First-principles data

## amorphous Si3N4 with 4.3 NH2 and 4.3 NH per nm², Mo(C6H6)2 adsorbed on a full inhibitor layer of acetic acid (bound by AcOH + NH2* → C2H3O2* + NH3; 4.3 per nm²), 1.16 nm² cell
transition-state theory on optB88-vdW//r2SCAN+rVV10 results
remark: not checked against measurements; a structure isn't fully relaxed; one patch of a glass that a learned potential made; the slab has a lower form; with estimated vibrations
Arrhenius activation energy of molecular desorption at 250 °C: 0.82 eV
common logarithm of k_des in s⁻¹ for the molecularly adsorbed species leaving intact at 150 °C: 6.6
common logarithm of k_des in s⁻¹ for the molecularly adsorbed species leaving intact at 250 °C: 8.5
common logarithm of k_des in s⁻¹ for the molecularly adsorbed species leaving intact at 350 °C: 9.8

## Cu(111) (clean surface), tetrakis(dimethylamido)hafnium adsorbed on a full inhibitor layer of 3-hexyne (bound by hexyne → C6H9* + ½ H2; 2.7 per nm²), less one molecule per cell,, 1.48 nm² cell
transition-state theory on rev-vdW-DF2//r2SCAN+rVV10 results
remark: not checked against measurements; with estimated vibrations
Arrhenius activation energy of molecular desorption at 250 °C: 0.64 eV
common logarithm of k_des in s⁻¹ for the molecularly adsorbed species leaving intact at 150 °C: 11.5
common logarithm of k_des in s⁻¹ for the molecularly adsorbed species leaving intact at 250 °C: 12.9